Q: What does r²SCAN+D3(BJ) give for the titanium molybdenum tungsten sulfide Ti2MoWS8 [Pm, #6]?
A: The theoretical density is 4.770 g/cm^3, the avg. NN distance r_NN is 2.411 angstrom, the lattice parameter a is 5.620 angstrom, the unit cell dimension b is 3.243 angstrom, the unit-cell edge length c is 12.22 angstrom and the angle between the a and c axes of the conventional cell is 98.83 degrees.

Q: What does PBE give for ordered Si0.5Ge0.5O2 [P63mc, #186]?
A: The theoretical density is 2.325 g/cm^3, the avg. NN distance r_NN is 1.645 angstrom, the lattice parameter a is 5.501 angstrom, the unit-cell edge length c is 8.979 angstrom, the average distance from Si to its 4 nearest neighbors is 1.625 angstrom and the average distance from Ge to its 4 nearest neighbors is 1.743 angstrom.